G0W0@ωB97X-D3(BJ)//ωB97X-D3(BJ) gives gaseous Zr(SiH3)Cl3 (name: trichloro(silyl)zirconium) (remark: not checked against measurements) a binding energy of occupied level 1 (counted from the highest, with levels of like energy grouped) of 9.7 eV, a binding energy of occupied level 2 (counted from the highest, with levels of like energy grouped) of 12.2 eV, a binding energy of occupied level 3 (counted from the highest, with levels of like energy grouped) of 12.3 eV, a binding energy of occupied level 4 (counted from the highest, with levels of like energy grouped) of 12.6 eV, a binding energy of occupied level 5 (counted from the highest, with levels of like energy grouped) of 12.7 eV and a binding energy of occupied level 6 (counted from the highest, with levels of like energy grouped) of 12.9 eV.
G0W0@ωB97X-D3(BJ)//ωB97X-D3(BJ) gives gaseous Ti(NMe2)3(SMe) (name: tris(dimethylamido)(methanethiolato)titanium) (remark: not checked against measurements) a binding energy of occupied level 1 (counted from the highest, with levels of like energy grouped) of 7.9 eV, a binding energy of occupied level 2 (counted from the highest, with levels of like energy grouped) of 8.4 eV, a binding energy of occupied level 3 (counted from the highest, with levels of like energy grouped) of 8.5 eV, a binding energy of occupied level 4 (counted from the highest, with levels of like energy grouped) of 8.7 eV, a binding energy of occupied level 5 (counted from the highest, with levels of like energy grouped) of 9.0 eV and a binding energy of occupied level 6 (counted from the highest, with levels of like energy grouped) of 11.1 eV.
G0W0@ωB97X-D3(BJ)//ωB97X-D3(BJ) predicts that gaseous In(SiCl3)Cl2 (name: dichloro(trichlorosilyl)indium) has a binding energy of occupied level 1 (counted from the highest, with levels of like energy grouped) of 10.6 eV.
G0W0@ωB97X-D3(BJ)//ωB97X-D3(BJ) predicts that gaseous Si2Me6 (name: hexamethyldisilane) has a binding energy of occupied level 1 (counted from the highest, with levels of like energy grouped) of 9.0 eV, a binding energy of occupied level 2 (counted from the highest, with levels of like energy grouped) of 10.6 eV, a binding energy of occupied level 3 (counted from the highest, with levels of like energy grouped) of 11.0 eV, a binding energy of occupied level 4 (counted from the highest, with levels of like energy grouped) of 13.5 eV, a binding energy of occupied level 5 (counted from the highest, with levels of like energy grouped) of 13.8 eV and a binding energy of occupied level 6 (counted from the highest, with levels of like energy grouped) of 14.3 eV.